Calculated properties

crystal  symmetry  system  theory  remark  highest phonon wavenumber at q = 0 (without LO–TO splitting) [cm-1]
CdCo₆Cu₂Si₃  Cmmm, No. 65  -  r2SCAN meta-GGA  without LO-TO splitting  425
TaZnCd2In3  C2/m  -  MACE-MPA-0 (machine-learned potential)  without LO-TO splitting  181
Cr₂Pt₂Ta₃Ti  I4mm, No. 107  -  GGA-PBEsol  without LO-TO splitting  282
Nb3Co4Ge4  Immm  -  GGA-PBEsol  without LO-TO splitting  333
C₂₂H₁₄N₂  P2₁/c, No. 14  under an applied pressure of 1.5 GPa  HSE06+D3(BJ)  without LO-TO splitting  3605
GeMnSc  Pnma, No. 62  -  SevenNet-l3i5 (machine-learned potential)  not the ground state; without LO-TO splitting  229
AlCu₄Y₅  P4/mmm, No. 123  -  PET-OMat-S (machine-learned potential)  without LO-TO splitting  235
V3Co2  C2/c  -  MACE-MPA-0 (machine-learned potential)  without LO-TO splitting  194
Co₃IrSi₄Zr₂  P4̄m2, No. 115  -  PET-OMat-S (machine-learned potential)  without LO-TO splitting  472
CN₃V₂Zr₂  Cmmm, No. 65  -  MACE-MPA-0 (machine-learned potential)  without LO-TO splitting  687
SiSn  P6₃mc, No. 186  +3% isotropic strain within the (0001) plane  GGA-PBEsol  without LO-TO splitting  330
Ag8Cd  I4/mmm  -  GGA-PBEsol  without LO-TO splitting  153